1. rhombohedral InGa₄P₂As₃ in R3m: r2SCANh calculated band-gap energy 1.58 eV
2. tetragonal LiSr₂NTe in P4/mmm, same cell size and shape as LiCa₂NTe: r2SCAN meta-GGA average nearest-neighbor distance 2.480 Å, average distance from the Sr site to its 2 nearest neighbors 2.444 Å
3. orthorhombic NbGa in Cmcm, -1% isotropic strain within the (010) plane: DFT-LDA V/N 15.6 A^3/atom
4. tetragonal Ta₄CuGa in I422: MACE-MPA-0 (machine-learned potential) Hill shear modulus 57.10 GPa, VRH Young's modulus 155.2 GPa, elastic stiffness constant C11 252.8 GPa, elastic stiffness constant C12 173.7 GPa, elastic stiffness constant C13 138.2 GPa, elastic stiffness constant C33 251.7 GPa